Calculated properties

According to hybrid DFT (HSE06), a (001) slab of Ta5Sb4 (I4/m) (film 3.5 angstroms in thickness) has a work function of 4.16 eV.